{"formula": "AsSeCl", "sg": "P21/c", "xc": "r²SCAN+rVV10", "shear modulus G [GPa]": 7, "E [GPa]": 18}
{"formula": "TiW4C5", "sg": "Amm2", "xc": "r2SCAN", "shear modulus G [GPa]": 230, "E [GPa]": 567}
{"formula": "MgV3Ru4", "sg": "Im-3m", "xc": "r2SCAN", "shear modulus G [GPa]": 119, "E [GPa]": 306}
{"formula": "MoPt5Si", "sg": "P4/mmm", "xc": "r2SCAN", "shear modulus G [GPa]": 88, "E [GPa]": 235}
{"formula": "TmHfN2", "sg": "I41/amd", "xc": "r2SCAN", "shear modulus G [GPa]": 176, "E [GPa]": 422}
{"formula": "ordered HgIn0.5GaAl0.5S4", "sg": "C2", "xc": "r2SCAN", "shear modulus G [GPa]": 20, "E [GPa]": 51}
{"formula": "α-titanium phosphate (Ti(HPO4)2·H2O)", "xc": "r²SCAN+rVV10", "shear modulus G [GPa]": 35, "E [GPa]": 76}
{"formula": "Ta2Fe3AlSb", "sg": "R3m", "xc": "r2SCAN", "shear modulus G [GPa]": 124, "E [GPa]": 310}
{"formula": "Li3NbS4", "sg": "I41/amd", "xc": "r²SCAN+rVV10", "shear modulus G [GPa]": 31, "E [GPa]": 77}
{"formula": "Al3SbBr6", "sg": "P21", "xc": "r2SCAN", "shear modulus G [GPa]": 5, "E [GPa]": 11}
{"formula": "NaZn3GaSe5", "sg": "P212121", "xc": "r2SCAN", "shear modulus G [GPa]": 26, "E [GPa]": 66}
{"formula": "Hg5Cd5Se4S6", "sg": "P2", "xc": "r²SCAN+rVV10", "shear modulus G [GPa]": 14, "E [GPa]": 39}